TASK predicts that a vacant Al site near the interface of SiO₂ on both polar faces of Al₀.₂₅Ga₀.₇₅N (IF 1, metal-face (0001) Al₀.₂₅Ga₀.₇₅N against SiO₂, depth 5.9 Å in Al₀.₂₅Ga₀.₇₅N, NN: 4 N) (remark: one site in one model; the defect moves or rebonds away from this site; not converged with the cell's size; a broken-symmetry spin state; the same calculation in HSE06 missed its lab check) has an effective correlation energy U (negative for negative-U behavior), charge state +1 of 0.04 eV.

RPBE//rev-vdW-DF2 gives the reaction Mo((CH3)3CN)2Cl2* → Mo(CH3C(CH2)(CH3)N)((CH3)3CN)Cl2* + H* on Mo(110) precovered with 9.1 NH per nm² (1.75 nm² cell) (remark: the layer rearranges into a higher form than its reference, and a lower one may exist; the layer has a lower arrangement that the search missed; the reactant is unbound in this method, so this means little) an E_a from the adsorbed reactant of 1.25 eV.

RPBE//r2SCAN+rVV10 predicts that the reaction InCH3(g) → InCH3* (adsorption of a growth species) on clean AlAs(110) surface (A_cell = 1.36 nm²) (remark: not checked against measurements) has an E_ads (negative = bound) of -1.15 eV.

HSE06 hybrid DFT gives Sc on Hf's site next to interstitial Cu in monoclinic HfO2 [P21/c] (charge -1, spin 1/2, about C1 symmetry, nucleus: O with 4 Hf at 2.12 to 2.30 Å, 2.9 Å from the atom with the most spin) (remark: this charge is never the stable one) a l = 1 component of the spin population in the atom's PAW sphere of 0.031 electrons.

PBEsol ΔSCF on r2SCAN geometries predicts that a Cu-on-Zn substitution in ZnSe (zinc monoselenide) (charge -1, atom: Se with 1 Cu at 2.41 Å and 3 Zn at 2.42 Å, 2.4 Å from the defect) (remark: such values missed their lab check, which had only other elements) has a change in selenium 3d binding energy from its perfect-crystal value of -0.56 eV.

HSE06 hybrid DFT predicts that a N-on-O substitution in ZrSiO₄ (zirconium(IV) silicate) [I4₁/amd] (spin magnetic moments of 2 and 1 μB in charge states +3 and +2, respectively, metastable in charge state +2) (remark: one charge is never the lowest (negative U); the same atoms are lower as another defect; from an extrapolated curve; such barriers missed their lab check, and real ones can be far lower) has a height of the crossing point above the initial-state minimum in the configuration coordinate diagram, electron capture at q = +3 of 1.28 eV.

rev-vdW-DF2 gives the band of the O-H stretch of hydrogen-bonded OH bonded to two Al (one mode per cell) at the reacting site after the step O-H* + O-Hf(OH)3* → (O)2Hf(OH)2* + H2O (earlier: HfCl4 binds at O-H and loses Cl as HCl, then H2O replaces the grafted group's Cl with OH, releasing HCl (three times)) on hydroxylated α-Al2O3(0001), with 15.3 bridging OH per nm² (1.4 nm² cell) (remark: the product may have lower forms) an average length of the stretching bonds of 0.989 Å.

DFT (PBEsol) gives H diffusion along the (11-23)[1-100] symmetric tilt grain boundary in hcp Ru (remark: the same calculation in r2SCAN missed its lab check) a substitutional hydrogen energy relative to the most stable hydrogen state there of 1.54 eV and an interstitial H energy relative to the most stable H site there of 0.00 eV.

r2SCAN meta-GGA gives an N vacancy with added O near the interface of Si3N4 on Si(001) (0.3 Å into the amorphous Si3N4 from interface 1) (remark: one site in one model; the defect moves or rebonds away from this site; includes a wider rearrangement of the stack; its depth differs with its charge; not checked against measurements) an energy of passivation with O₂ molecules as the source or sink of atoms (E_F midway between the Si VBM and CBM, negative if exothermic) of -7.28 eV and a passivation energy using H₂O, liberating H₂, negative when exothermic, with E_F at gap centre of Si of -4.79 eV.

G0W0@ωB97X-D3(BJ)//ωB97X-D3(BJ) gives gaseous SiCl2I (name: dichloroiodosilyl radical) (remark: not checked against measurements) a binding energy of occupied level 7 counted down from the HOMO, degenerate levels counted once of 12.7 eV, a binding energy of occupied level 8 counted down from the HOMO, degenerate levels counted once of 13.2 eV, a binding energy of occupied level 9 counted down from the HOMO, degenerate levels counted once of 13.7 eV, a binding energy of occupied level 10 counted down from the HOMO, degenerate levels counted once of 13.9 eV, a binding energy of occupied level 11 counted down from the HOMO, degenerate levels counted once of 14.6 eV and a binding energy of occupied level 12 counted down from the HOMO, degenerate levels counted once of 17.0 eV.

HSE06 on r2SCAN geometries predicts that a primary Te recoil in Sb₂Te₃ (antimony tritelluride) (Bi2Te3-type, 3 Sb nearest neighbours, 140 atoms, 0 K, lattice fixed at r2SCAN+rVV10, PKA launched about 3° off [0001̄], 121° away from a bonded neighbour, passing 2.2 Å from the Sb atom lying 4.8 Å ahead, one run with an 10.9 eV PKA) (remark: not checked against measurements) has a highest potential energy of any trajectory frame, referenced to the ideal crystal of 8.46 eV.

optB88-vdW//rev-vdW-DF2 predicts that SiF(ads) on Si-terminated t-WSi₂(112) with preadsorbed Si (16.9 nm⁻²) (slab cell with a surface area of 1.24 nm²) (remark: the same calculation in rev-vdW-DF2 missed its lab check on clean surfaces; the surface itself rearranges; the layer rearranges into a lower form than its reference) has a formation energy taking HF(g), SiH₄(g) and H₂(g) as reference states of -1.99 eV and an adsorption energy difference from the bare surface (positive if weaker) of -0.81 eV.

r2SCAN-D4/SMD//B3LYP-D4 gives HF₂⁻-mediated Si–O bond scission in the SiO₂ model cluster Si(OH)₃-OSi(OH)₂F in water (1 M etchant, 3 more waters treated explicitly, associative channel) (remark: this method missed its lab check) a free energy of the pre-reaction complex with respect to the isolated reactants at 25 °C of -22.2 kJ mol⁻¹, a ΔG of TS1 for Si-F bond formation at 25 °C with respect to the separate reactants of 32.7 kJ mol⁻¹, a Gibbs free energy of the intermediate (adduct) relative to the separated reactants at 25 °C of 3.3 kJ mol⁻¹, a ΔG‡ of the second TS (Si–O scission with H transfer, 25 °C) measured from the separated reactants of 14.5 kJ mol⁻¹ and a free energy of the product complex with respect to the isolated reactants at 25 °C of -13.6 kJ mol⁻¹.

r2SCAN molecular dynamics predicts that the recoil ejection of Zn from the surface of rearranged amorphous InGaZnO₄ with OH, then modified by adding 3.4 HF per nm² (out-of-plane outward kick to Zn, surface bonds 3 Zn-O and 1 Zn-F, 1.29 Å below the highest atom, 1.16 nm² cell, T 0 K) (remark: not checked against measurements; may be off, as the trajectory didn't conserve energy well; a learned potential made the glass) has a recoil ejection threshold for Zn leaving as ZnF(OH) of 9.97 eV.

transition-state theory with Eckart tunneling on r2SCAN-D4//ωB97X-D3(BJ) predicts that the gas-phase silylation Sb(N(CH3)2)3 + SiH4 → Sb(N(CH3)2)2(SiH3) + HN(CH3)2 (remark: not checked against measurements) has a log10 rate constant (cm3 molecule-1 s-1, 100 °C, high-P limit) of -27.3, a log10 rate constant (cm3 molecule-1 s-1, 200 °C, high-P limit) of -24.2, a log10 rate constant (cm3 molecule-1 s-1, 300 °C, high-P limit) of -22.2 and a log10 rate constant (cm3 molecule-1 s-1, 400 °C, high-P limit) of -20.7.

r2SCAN+rVV10 gives the band of the Ir-Si stretch of Si bonded to three C and Ir (mixed with the skeletal bend at Si bonded to three C and Ir; one mode per cell) at the reacting site after the step SiHMe3 → SiMe3* + H* on bare (111)-oriented Ir (1.0 nm² per periodic cell) (remark: the product may have lower forms) an average length of the stretching bonds of 2.422 Å, a k_∥ (Cartesian, interatomic, along the bond) of 5.2 eV/Å² and a relative contribution of the named vibration to the band of 49 %.

DD-PBE0 on HSE06 geometries predicts that a Be-on-In substitution in c-indium sesquioxide (charge +1, spin 1, on the In site with 6 O at a mean 2.19 Å, about C1 symmetry, nucleus: In with 6 O at 2.14 to 2.32 Å, 2.14 Å from the atom with the most spin) (remark: a lower, rearranged state exists; the isotropic part lacks core polarization) has a Fermi contact hyperfine parameter a of ¹¹⁵In of -62.5 MHz and a ¹¹⁵In anisotropic HF coupling A_aniso (A∥ = A_iso + 2A_aniso) of -1.38 MHz.

rev-vdW-DF2 gives an ordered monolayer of the phosphonic acid C7H9O3P (R-PO(OH)2 → RPO3H* + ½ H2, R = benzyl) on bare Au(111) (4.58 molecules per nm², 2 per cell) (remark: this kind of calculation missed its lab check; such changes were mostly too negative; without the herringbone reconstruction) a work function shift relative to the uncoated surface of -0.29 eV.

PBEsol ΔSCF on r2SCAN+rVV10 geometries gives an F atom (in C5HF6O2; bonded to C, and to Y of the surface) of reacted hexafluoroacetylacetone (enol) (split into C5HF6O2 (on Y) and H (on O)) on bare (111) slab of bixbyite-phase Y₂O₃ (areal coverage of 0.52 per square nanometer) (remark: its lab check passed, but had no case like this; other products may be lower) a BE(F 1s) relative to E_vac of the surface prior to adsorption (single-line experimental calibration) of 693.61 eV.

DFT (PBEsol) gives the band of the antisymmetric Si-N stretch of NH bonded to two Si (one mode per cell) on amorphous Si3N4 with 4.3 F and 4.3 NH per nm² (1.2 nm² per periodic cell) (remark: one small patch, and a learned potential made the glass) an average length of the stretching bonds of 1.692 Å.

r2SCAN meta-GGA predicts that an In atom (with a share of the trapped electrons; neighbours O at 2.14, 2.18 and 2.23 Å; nearest metal Ga at 2.65 Å; 2.83 Å from the defect) at interstitial H (charge -1; as a hydroxyl; nearest metals Zn at 2.6 Å, Zn at 2.6 Å, Zn at 2.6 Å, Ga at 2.7 Å and Zn at 2.7 Å) in amorphous InGaZnO_x (In/Ga/Zn molar ratio 1/3/6) (remark: a learned potential made the glass; metals trap two of the electrons, and in HSE06 such forms are almost never as stable as charge +1; includes a lasting rearrangement of the glass) has a gain ΔN_s in sphere-integrated s-state occupation, referenced to the same atom in the defect-free system of 0.22.

r2SCAN molecular dynamics predicts that a primary N recoil in GaN (gallium mononitride) [P6₃mc] (wurtzite lattice, 4 Ga nearest neighbours, simulation cell of 192 atoms at 0 K, initial velocity at roughly 3° to [0001̄] and 3° to the direction towards a bonded neighbour, along a line passing 0.1 Å from the Ga atom 1.9 Å in front, a single 74 eV recoil event) has a number of Ga lattice sites left unoccupied of 0.00, a number of N lattice sites left unoccupied of 1, a final N_int + N_off-site + N_antisite of 2, a like-atom replacement count of 0.00 and a final PKA distance d_final from its starting site of 5.8 Å.

DFT (PBEsol) predicts that the Pd impurity on the (111) surface of Cu (copper) [Fm3̄m] (non-reconstructed (557) vicinal, terraces 12.4 Å across bounded by close-packed type-A steps (square-faceted risers), Pd line density 1 per 7.6 Å of step) (remark: the same calculation in r2SCAN+rVV10 missed its lab check; the binding is too near zero to tell its sign) has an E_terrace − E_step (total energies at the most stable site of each kind, positive if the step is preferred) of 0.05 eV, a change in step formation energy per unit length when Pd moves from a terrace site to a step site of -7 meV/Å, a log₁₀ of the step/terrace Boltzmann population ratio per site at 25 °C (lowest-energy site of each, dilute limit) of 0.9, a log₁₀ of the step/terrace Boltzmann population ratio per site at 200 °C (lowest-energy site of each, dilute limit) of 0.6 and a log₁₀ of the step/terrace Boltzmann population ratio per site at 400 °C (lowest-energy site of each, dilute limit) of 0.4.

r2SCAN with semicore states predicts that an O atom (bonded to 2 Ga and 1 Zn at 1.88 to 2.03 Å) in non-crystalline Ga-Zn oxide of metal composition Ga:Zn = 1:1 (quenched sample no. 7, free of defects) (remark: such values missed their lab check; a learned potential made the glass) has a ¹⁷O NMR quadrupolar coupling parameter C_Q of 6.24 MHz.